Calculated properties

Ge in hcp Ru at the symmetric tilt grain boundary with boundary plane (11-24) and rotation axis [1-100], minimum-energy interstitial configuration, one solute per 0.65 nm² by r²SCAN (remark: this method missed its lab check) => energy of the segregated solute minus that of the solute on a substitutional site in bulk Ru -0.45 eV